crystal  symmetry  case  functional  remark  result
orthorhombic ScSi  Cmcm  antisite Sc on the Si sublattice (Sc_Si)  r²SCAN + dilute-defect thermodynamics  not checked against measurements  effective (Arrhenius) formation energy at 300 °C (stoichiometric crystal) 4.17 eV; effective (Arrhenius) formation energy at 300 °C (0.2 at.% excess Sc) -0.06 eV; effective (Arrhenius) formation energy at 300 °C (0.2 at.% excess Si) 7.16 eV
W5Si3  I4/mcm  interstitial Si, in an open site, not as a dumbbell, lowest such form found  PBEsol + dilute-defect thermodynamics  not checked against measurements  effective (Arrhenius) formation energy at 300 °C (stoichiometric crystal) 5.22 eV; effective (Arrhenius) formation energy at 300 °C (0.2 at.% excess Si) 4.27 eV; effective (Arrhenius) formation energy at 300 °C (0.2 at.% excess W) 5.58 eV
monoclinic AuAl  P21/m  missing Au atom (v_Au), site of multiplicity 2 and symmetry m, lowest such form found, cell with β = 92°  RPBE + dilute-defect thermodynamics  the same calculation in r2SCAN missed its lab check on diffusion in compounds  effective (Arrhenius) formation energy at 300 °C (stoichiometric crystal) 0.65 eV; effective (Arrhenius) formation energy at 300 °C (0.2 at.% excess Al) 0.30 eV; effective (Arrhenius) formation energy at 300 °C (0.2 at.% excess Au) 1.21 eV
tetragonal Al3V  I4/mmm  antisite vanadium on the Al sublattice, site of multiplicity 4 and symmetry -4m2, D022 structure  r²SCAN + dilute-defect thermodynamics  not checked against measurements; uses lower magnetic states in which it wasn't relaxed  effective (Arrhenius) formation energy at 300 °C (stoichiometric crystal) 1.65 eV; effective (Arrhenius) formation energy at 300 °C (0.2 at.% excess Al) 3.47 eV; effective (Arrhenius) formation energy at 300 °C (0.2 at.% excess V) 0.28 eV
cubic Al3Sc  Pm-3m  Al self-interstitial (Al_i), in an open site, not as a dumbbell, lowest such form found  PBEsol + dilute-defect thermodynamics  not checked against measurements  effective (Arrhenius) formation energy at 300 °C (stoichiometric crystal) 3.21 eV; effective (Arrhenius) formation energy at 300 °C (0.2 at.% excess Al) 2.78 eV; effective (Arrhenius) formation energy at 300 °C (0.2 at.% excess Sc) 3.62 eV
orthorhombic Al3Ni  Pnma  missing Ni atom (v_Ni)  PBEsol + dilute-defect thermodynamics  the same calculation in r2SCAN missed its lab check on diffusion in compounds  effective (Arrhenius) formation energy at 300 °C (stoichiometric crystal) 1.05 eV; effective (Arrhenius) formation energy at 300 °C (0.2 at.% excess Al) 0.00 eV; effective (Arrhenius) formation energy at 300 °C (0.2 at.% excess Ni) 1.84 eV
orthorhombic Ru2Si  Pnma  missing Ru atom (v_Ru), site of multiplicity 4 and symmetry .m., lowest such form found  PBEsol + dilute-defect thermodynamics  the same calculation in r2SCAN missed its lab check on diffusion in compounds  effective (Arrhenius) formation energy at 300 °C (stoichiometric crystal) 1.65 eV; effective (Arrhenius) formation energy at 300 °C (0.2 at.% excess Ru) 1.99 eV; effective (Arrhenius) formation energy at 300 °C (0.2 at.% excess Si) 1.30 eV
VSi2  P6222  V vacancy  RPBE + dilute-defect thermodynamics  the same calculation in r2SCAN missed its lab check on diffusion in compounds  effective (Arrhenius) formation energy at 300 °C (stoichiometric crystal) 1.92 eV; effective (Arrhenius) formation energy at 300 °C (0.2 at.% excess Si) 0.00 eV; effective (Arrhenius) formation energy at 300 °C (0.2 at.% excess V) 3.19 eV
cubic Al3Lu  Pm-3m  antisite Lu on the Al sublattice (Lu_Al)  PBEsol + dilute-defect thermodynamics  not checked against measurements  effective (Arrhenius) formation energy at 300 °C (stoichiometric crystal) 2.07 eV; effective (Arrhenius) formation energy at 300 °C (0.2 at.% excess Al) 3.67 eV; effective (Arrhenius) formation energy at 300 °C (0.2 at.% excess Lu) 0.00 eV
orthorhombic TiSi2  Fddd  Ti self-interstitial (Ti_i), Ti-Si dumbbell on Si's site, lowest such form found, with a the shortest axis and c the longest  r²SCAN + dilute-defect thermodynamics  not checked against measurements  effective (Arrhenius) formation energy at 300 °C (stoichiometric crystal) 3.80 eV; effective (Arrhenius) formation energy at 300 °C (0.2 at.% excess Si) 5.94 eV; effective (Arrhenius) formation energy at 300 °C (0.2 at.% excess Ti) 2.24 eV
cubic Mo3Si  Pm-3n  antisite Si on the Mo sublattice (Si_Mo)  RPBE + dilute-defect thermodynamics  not checked against measurements  effective (Arrhenius) formation energy at 300 °C (stoichiometric crystal) 1.71 eV; effective (Arrhenius) formation energy at 300 °C (0.2 at.% excess Mo) 3.42 eV; effective (Arrhenius) formation energy at 300 °C (0.2 at.% excess Si) 0.00 eV
orthorhombic Cu3Al  Pmmn  Al_Cu–Cu_i complex, lowest such form found, with the a axis shorter than b  RPBE + dilute-defect thermodynamics  not checked against measurements  effective (Arrhenius) formation energy at 300 °C (stoichiometric crystal) 3.01 eV; effective (Arrhenius) formation energy at 300 °C (0.2 at.% excess Al) 2.82 eV; effective (Arrhenius) formation energy at 300 °C (0.2 at.% excess Cu) 3.20 eV
orthorhombic NiSi  Pnma  antisite Ni on the Si sublattice (Ni_Si)  r²SCAN + dilute-defect thermodynamics  not checked against measurements  effective (Arrhenius) formation energy at 300 °C (stoichiometric crystal) 1.76 eV; effective (Arrhenius) formation energy at 300 °C (0.2 at.% excess Ni) -0.01 eV; effective (Arrhenius) formation energy at 300 °C (0.2 at.% excess Si) 4.22 eV
orthorhombic HfSi  Pnma  missing Hf atom (v_Hf)  RPBE + dilute-defect thermodynamics  the same calculation in r2SCAN missed its lab check on diffusion in compounds  effective (Arrhenius) formation energy at 300 °C (stoichiometric crystal) 2.00 eV; effective (Arrhenius) formation energy at 300 °C (0.2 at.% excess Hf) 4.00 eV; effective (Arrhenius) formation energy at 300 °C (0.2 at.% excess Si) 0.56 eV
orthorhombic PdSi  Pnma  antisite Pd on the Si sublattice (Pd_Si)  PBEsol + dilute-defect thermodynamics  not checked against measurements  effective (Arrhenius) formation energy at 300 °C (stoichiometric crystal) 1.60 eV; effective (Arrhenius) formation energy at 300 °C (0.2 at.% excess Pd) -0.02 eV; effective (Arrhenius) formation energy at 300 °C (0.2 at.% excess Si) 3.26 eV
orthorhombic CaSi  Cmcm  antisite Ca on the Si sublattice (Ca_Si)  PBEsol + dilute-defect thermodynamics  not checked against measurements  effective (Arrhenius) formation energy at 300 °C (stoichiometric crystal) 3.47 eV; effective (Arrhenius) formation energy at 300 °C (0.2 at.% excess Ca) 0.31 eV; effective (Arrhenius) formation energy at 300 °C (0.2 at.% excess Si) 5.41 eV
cubic PtAl2  Fm-3m  missing Al atom (v_Al)  PBEsol + dilute-defect thermodynamics  the same calculation in r2SCAN missed its lab check on diffusion in compounds  effective (Arrhenius) formation energy at 300 °C (stoichiometric crystal) 2.18 eV; effective (Arrhenius) formation energy at 300 °C (0.2 at.% excess Al) 2.54 eV; effective (Arrhenius) formation energy at 300 °C (0.2 at.% excess Pt) 2.00 eV
tetragonal Al3Zr  I4/mmm  antisite Zr on the Al sublattice (Zr_Al), site of multiplicity 4 and symmetry mmm., D023 structure  PBEsol + dilute-defect thermodynamics  not checked against measurements  effective (Arrhenius) formation energy at 300 °C (stoichiometric crystal) 2.66 eV; effective (Arrhenius) formation energy at 300 °C (0.2 at.% excess Al) 4.55 eV; effective (Arrhenius) formation energy at 300 °C (0.2 at.% excess Zr) 1.08 eV
cubic OsSi  Pm-3m  missing Os atom (v_Os)  PBEsol + dilute-defect thermodynamics  the same calculation in r2SCAN missed its lab check on diffusion in compounds; uses lower magnetic states in which it wasn't relaxed  effective (Arrhenius) formation energy at 300 °C (stoichiometric crystal) 1.19 eV; effective (Arrhenius) formation energy at 300 °C (0.2 at.% excess Os) 2.38 eV; effective (Arrhenius) formation energy at 300 °C (0.2 at.% excess Si) 0.00 eV
Ni5Al3  Cmmm  Al vacancy, site of multiplicity 4 and symmetry m2m, with the a axis shorter than b  RPBE + dilute-defect thermodynamics  the same calculation in r2SCAN missed its lab check on diffusion in compounds  effective (Arrhenius) formation energy at 300 °C (stoichiometric crystal) 1.73 eV; effective (Arrhenius) formation energy at 300 °C (0.2 at.% excess Al) 1.99 eV; effective (Arrhenius) formation energy at 300 °C (0.2 at.% excess Ni) 1.48 eV
orthorhombic Al2Ti  Cmmm  Ti self-interstitial (Ti_i), in an open site, not as a dumbbell, lowest such form found, with the a axis shorter than b  RPBE + dilute-defect thermodynamics  not checked against measurements  effective (Arrhenius) formation energy at 300 °C (stoichiometric crystal) 3.89 eV; effective (Arrhenius) formation energy at 300 °C (0.2 at.% excess Al) 4.60 eV; effective (Arrhenius) formation energy at 300 °C (0.2 at.% excess Ti) 3.17 eV
hexagonal TaSi2  P6222  antisite Si on the Ta sublattice (Si_Ta)  RPBE + dilute-defect thermodynamics  not checked against measurements  effective (Arrhenius) formation energy at 300 °C (stoichiometric crystal) 3.06 eV; effective (Arrhenius) formation energy at 300 °C (0.2 at.% excess Si) 0.40 eV; effective (Arrhenius) formation energy at 300 °C (0.2 at.% excess Ta) 6.14 eV
orthorhombic ZrSi2  Cmcm  antisite Zr on the Si sublattice (Zr_Si), site of multiplicity 4 and symmetry m2m, lowest such form found  PBEsol + dilute-defect thermodynamics  not checked against measurements  effective (Arrhenius) formation energy at 300 °C (stoichiometric crystal) 3.99 eV; effective (Arrhenius) formation energy at 300 °C (0.2 at.% excess Si) 5.80 eV; effective (Arrhenius) formation energy at 300 °C (0.2 at.% excess Zr) 0.21 eV
hexagonal NbSi2  P6222  missing Si atom (v_Si)  RPBE + dilute-defect thermodynamics  the same calculation in r2SCAN missed its lab check on diffusion in compounds  effective (Arrhenius) formation energy at 300 °C (stoichiometric crystal) 2.21 eV; effective (Arrhenius) formation energy at 300 °C (0.2 at.% excess Nb) 1.13 eV; effective (Arrhenius) formation energy at 300 °C (0.2 at.% excess Si) 3.24 eV